Computed values

rev-vdW-DF2 on r2SCAN+rVV10 geometries predicts that the reaction Ga-O + HF → Ga-F + H-O of one molecule with one Ga-O bond in amorphous Ga2O3 (at one 1.78 Å bond picked for a low product, with the attacked Ga bonded to 4 O, and the leaving O to 2 Ga at an angle of 140° to the bond) (remark: the same calculation in r2SCAN+rVV10 missed its lab check on reaction energies; a learned potential made the glass; other bonds change too; the search is unsure in glasses with a metal; the molecule falls apart with no barrier; the attacked bond doesn't fully break) has a reaction energy ΔE referenced to the isolated molecule and the bare glass, negative if favorable of -1.54 eV. PBEsol gives the band of the O-H stretch of weakly hydrogen-bonded OH bonded to two Al (the lower in wavenumber of 2 such; one mode per cell) at the reacting site before the step O-SiMe3* + TiCl4 → O-TiCl3* + SiMe3Cl (earlier: SiMe3(NMe2) binds at O-H and loses NMe2 as HNMe2) on (0001)-oriented α-Al2O3 with a hydroxylated surface (15.3 bridging OH sites/nm²) (A_cell = 1.4 nm²) (remark: such values missed their lab check in r2SCAN+rVV10) a ν̃_harm of 3716 cm-1. rev-vdW-DF2 predicts that the band of the scissor of NH2 bonded to Si (4 modes per cell) at the reacting site before the step N-H* + Hf(NMe2)4 → N-Hf(NMe2)3* + HNMe2 on (10-10) surface of β-Si3N4 bearing 4.5 NH2 and 4.5 NH per square nanometer (A_cell = 1.3 nm²) (remark: not checked against measurements) has an IR band intensity per simulation cell (electric field along the surface normal) of 72 km/mol. r2SCAN gives Fe(i)-B(Si) in diamond cubic elemental silicon (Fd-3m) (charge +1, Cs but nearly C3v symmetry, local vibrational mode: the highest of 2) a Δω_harm (¹¹B→¹⁰B at defect B) of 25.8 cm-1 and a Δω_harm (²⁸Si→³⁰Si, one Si at 2.10 Å from defect B) of -1.7 cm-1.